DFT results

formula; symmetry; method; result
BiSe2; C2/m; r²SCAN shifted to the HSE06 gap + SOC; "b-axis refractive index at 589 nm 4.50; refractive index for 589 nm light polarised at an angle of 62° to the a-axis 4.37; n(589 nm) at 24° from c 4.82"
Ba8Y4CuW3O24; I4/mmm; r²SCAN+U; "zz component of the Ba electric-field-gradient tensor in its principal axis system -4.49 ×10²¹ V/m²; EFG asymmetry parameter η at the Ba site 0.22; Ba quadrupolar coupling constant C_Q (absolute value) 25.6 MHz; highest pure quadrupole resonance frequency of barium 12.9 MHz; zz component of the Cu electric-field-gradient tensor in its principal axis system -21.8 ×10²¹ V/m²; EFG asymmetry parameter η at the Cu site 0.00"
TlIn4Br5; Immm; r²SCAN+rVV10; E(VB) − E(VB−1) 0.26 eV
La3Mg4Ge4; Immm; DFT (r2SCAN); K_0 61 GPa
Sc4Mn4Si7; I4/mmm; DFT (r2SCAN); "Si–Si nearest-neighbor distance 2.37 Å; nearest-neighbour bond length d(Mn–Si) 2.44 Å; nearest-neighbour bond length d(Sc–Si) 2.74 Å"
La3Ni8Sn; R3m; DFT (r2SCAN); "per-atom electron population of the occupied La(5d) states 2.7; lanthanum 5d band centre (filled states only, Fermi level at zero) -2.90 eV; per-atom electron population of the occupied La(4f) states 0.3; lanthanum 4f band centre (filled states only, Fermi level at zero) -1.85 eV; per-atom electron population of the occupied Ni(3d) states 8.8; nickel 3d band centre (filled states only, Fermi level at zero) -1.84 eV"
NbV2Ga; P4/mmm; DFT (r2SCAN); "lightness (L*) 80; CIE a* -1; CIE b* 2; CIELAB chroma C* 2"
Pd5Ga2Al; Pbam; DFT (r2SCAN); "zz component of the Ga electric-field-gradient tensor in its principal axis system 3.20 ×10²¹ V/m²; EFG asymmetry parameter η at the Ga site 0.32; Ga quadrupolar coupling constant C_Q (absolute value) 13.2 MHz; highest pure quadrupole resonance frequency of gallium 6.72 MHz; zz component of the Al electric-field-gradient tensor in its principal axis system 1.89 ×10²¹ V/m²; EFG asymmetry parameter η at the Al site 0.89"
LaMgSi; P4/nmm; DFT (r2SCAN); "elastic tensor component C11 125 GPa; elastic tensor component C12 29.2 GPa; elastic tensor component C13 36.7 GPa; elastic tensor component C33 105 GPa; elastic tensor component C44 41.2 GPa; elastic tensor component C66 56.8 GPa"
CaPdAuSn; F-43m; DFT (r2SCAN); "Ca 3d projected DOS at the Fermi level (states/eV per Ca atom) 0.30; Pd 4d projected DOS at the Fermi level (states/eV per Pd atom) 0.25; Au 5d projected DOS at the Fermi level (states/eV per Au atom) 0.091; Sn 5s projected DOS at the Fermi level (states/eV per Sn atom) 0.059; Sn 5p projected DOS at the Fermi level (states/eV per Sn atom) 0.56"
Ba2YAg5S6; C2/m; DFT (r2SCAN); E(VB) − E(VB−1) 0.31 eV
Ba2PdAg3Sn4; P-4m2; DFT (r2SCAN); formation energy -0.48 eV per atom